{"compound": "vacancy-compensated Sc-doped Hf₀.₅Zr₀.₅O₂ (monoclinic, P21/c) with 6.25% Sc on cation sites and 1.56% vacancies on O sites", "system": "ε_xx = ε_yy = +1% referred to the polar phase's (111) plane, this phase's own lowest-energy orientation, one SQS realization, Hf₁₅Zr₁₅Sc₂O₆₃", "method": "DFT-LDA", "remark": "not checked against measurements", "shortest pseudocubic lattice parameter [Å]": 4.886, "middle pseudocubic lattice parameter [Å]": 5.032, "pseudocubic long-axis length [Å]": 5.248}
{"compound": "reaction in which HF cleaves the B–O bond of the borosilicate glass model fragment BF₂-OSi(OH)₃ in an aqueous medium", "system": "associative attack at 1 molar etchant, with 3 more water molecules included explicitly", "method": "PBE0-D3(BJ)/SMD//B3LYP-D4", "remark": "this method missed its lab check", "relative Gibbs energy of the pre-reactive complex (25 °C, separated reactants as zero) [kJ/mol]": 13.6, "ΔG of the adduct intermediate with respect to the separate reactants at 25 °C [kJ/mol]": -47.5, "free energy of the product complex with respect to the isolated reactants at 25 °C [kJ/mol]": -38.7}